Simulation summary

Formula & Symmetry & Theory & Remark & Formation energy [eV/atom] & lab value \\
\hline
Mg2CdZnO4 & Cm & DFT (PBE) & - & -1.9 & - \\
K$_2$OsCl$_4$Br$_2$ & Imm2 & MACE-MPA-0 (machine-learned potential) & - & -1.2 & - \\
tin carbide SnC & R3m & PET-OMat-S (machine-learned potential) & - & 0.8 & - \\
LiHS & Pcca & MS2 & doubtful: it includes the strain energy of another functional's geometry & -0.9 & LiHS (phase not stated): formation enthalpy -254.4 kJ/mol, or -0.8789 eV/atom \\
Ti2AgAl5 & P2 & PET-OMat-S (machine-learned potential) & - & -0.2 & - \\
WSi$_4$C$_5$ & R3m & DFT (PBEsol) & - & 0.0 & - \\
lanthanum scandium lead silicide La$_2$Sc$_2$PbSi & I4mm & DFT (PBE) & doubtful: it includes the strain energy of another functional's geometry & -0.5 & - \\
NbPbSi$_2$Ge$_4$ & Pm & DFT-LDA & doubtful: it includes the strain energy of another functional's geometry & 0.2 & - \\